DFT results

compound; symmetry; case; functional; theoretical band-gap energy [eV]
S2 Se2 V1 Zr1; P-3m1, No. 164; -; DFT (LDA); 0.0
Co2 Fe3 Mn2 Pt1; C2/m, No. 12; uniaxial strain ε = +3.6% along [001]; DFT (r2SCAN); 0.0